Computed values

Task: estimate the HSE06 hybrid DFT result for a thin (10-10)-oriented layer of In2 Rh1 (with a thickness of about 13 Å).
Answer: work function 4.14 eV

Q: What does HSE12 give for a thin (11-20)-oriented layer of Cu1 Ir1 S2 (film thickness ~14 Å, plane indexed on the ordered lattice, Ru replacing the outermost Ir atoms) (remark: doubtful: this k-mesh is coarse for a metal)?
A: The work function is 4.96 eV.

Task: estimate the r2SCAN meta-GGA result for the (100) surface of LaYBi in P4/nmm (6.9 Å film).
Answer: work function 3.13 eV

Q: What does DFT (PBEsol) give for a 2D form of Cl4 O1 Os1 Tl1?
A: The work function is 6.31 eV.

Task: estimate the MS-PBEl result for the Hf1 Mg1 Sn2 (10-10) surface in R-3m, No. 166 (5.7 Å thin film).
Answer: work function 3.74 eV

Q: What does DFT (PBEsol) give for the Cu4 Ru1 Y5 (110) surface in P4/mmm, No. 123 (7.2 Å thin film)?
A: The work function is 3.41 eV.

Q: What does HSE06 hybrid DFT give for the Ca8 Rh1 (111) surface in Fm-3m, No. 225 (19.1 Å thin film)?
A: The work function is 2.84 eV.

Task: estimate the r2SCAN+SOC result for the (10-11) surface of WPd4 in R-3m (9.5 Å film).
Answer: work function 4.70 eV